{"formula": "H-covered Si(110)", "case": "reaction GeH4(g) + H* → GeH3* + H2(g) (exchange with a surface group; the molecule's Ge atom gives one of its own H atoms to the leaving group, and takes the surface's) at a surface Si atom, 1.25 nm² cell", "xc": "ωB97M-V//r2SCAN+rVV10", "remark": "not checked against measurements", "adsorption energy before reaction (negative if bound) [eV]": -0.19, "energy of the separated products relative to the separated reactants [eV]": -0.18, "reaction energy from separated reactants to adsorbed products, before desorption [eV]": -0.23, "desorption energy of the gas-phase product [eV]": 0.05}